According to PBEsol, Er-doped tetragonal (P42/nmc) Hf$_{0.5}$Zr$_{0.5}$O$_{2}$ with Er on 6.25% of cation sites and compensating vacancies on 1.56% of O sites (ε$_{xx}$ = ε$_{yy}$ = -2% referred to the polar phase's (001) plane, this phase's own lowest-energy orientation, one SQS realization, Hf$_{15}$Zr$_{15}$Er$_{2}$O$_{63}$) (remark: the same calculation in r2SCAN+rVV10 missed its lab check) has a relative energy with respect to the ferroelectric Pca2_1 film of 8.5 meV per formula unit.
According to LDA, tetragonal (P42/nmc) Hf0.5Zr0.5O2 (clamped to the polar phase's (101) plane at -3% biaxial strain, in its own lowest orientation, one quasi-random Hf16Zr16O64 cell) (remark: the same calculation in r2SCAN+rVV10 missed its lab check) has a relative energy with respect to the ferroelectric Pca2_1 film of 31.1 meV per formula unit.
At the HSE06 on r²SCAN+rVV10 geometries level, tetragonal (P42/nmc) Hf0.5Zr0.5O2 with Ce on 12.5% of the cation sites (clamped to the polar phase's (001) plane at -2% biaxial strain, in its own lowest orientation, one quasi-random Hf14Zr14Ce4O64 cell) (remark: the same calculation in r2SCAN+rVV10 missed its lab check) shows a relative energy with respect to the ferroelectric Pca2_1 film of 16.9 meV per formula unit.
According to LDA, Gd-substituted polar orthorhombic HfO$_{2}$ with Gd on 12.5% of cation sites and 3.12% of the O sites vacant to compensate it (ε$_{xx}$ = ε$_{yy}$ = +2% referred to the polar phase's (001) plane, this phase's own lowest-energy orientation, one SQS realization, Hf$_{28}$Gd$_{4}$O$_{62}$) (remark: not checked against measurements) has a relative energy with respect to the ferroelectric Pca2_1 film of -16.4 meV per formula unit.
At the r2SCAN level, the noncentrosymmetric orthorhombic Pca2₁ polymorph of ZrO$_{2}$ (in-plane lattice fixed to the polar phase's (101) plane at -3% biaxial strain, most stable orientation of this phase) (remark: not checked against measurements) shows a relative energy with respect to the ferroelectric Pca2_1 film of 0.0 meV per formula unit.
According to LDA, tetragonal P42/nmc HfO$_{2}$ with Ce substituting 12.5% of the cations (ε$_{xx}$ = ε$_{yy}$ = -2% referred to the polar phase's (001) plane, this phase's own lowest-energy orientation, one SQS realization, Hf$_{28}$Ce$_{4}$O$_{64}$) (remark: the same calculation in r2SCAN+rVV10 missed its lab check; the tetragonal cell is distorted, and is tetragonal only on average) has a relative energy with respect to the ferroelectric Pca2_1 film of 26.7 meV per formula unit.
According to LDA, Sr-doped tetragonal (P42/nmc) Hf$_{0.5}$Zr$_{0.5}$O$_{2}$ with Sr on 6.25% of cation sites and compensating vacancies on 3.12% of O sites (ε$_{xx}$ = ε$_{yy}$ = -2% referred to the polar phase's (001) plane, this phase's own lowest-energy orientation, one SQS realization, Hf$_{15}$Zr$_{15}$Sr$_{2}$O$_{62}$) (remark: the same calculation in r2SCAN+rVV10 missed its lab check; the tetragonal cell is distorted, and is tetragonal only on average) has a relative energy with respect to the ferroelectric Pca2_1 film of -32.4 meV per formula unit.
At the HSE06 on r²SCAN+rVV10 geometries level, polar o-HfO$_{2}$ with 12.5% of the cations replaced by Ti (ε$_{xx}$ = ε$_{yy}$ = -2% referred to the polar phase's (111) plane, this phase's own lowest-energy orientation, one SQS realization, Hf$_{28}$Ti$_{4}$O$_{64}$) (remark: not checked against measurements) shows a relative energy with respect to the ferroelectric Pca2_1 film of 0.0 meV per formula unit.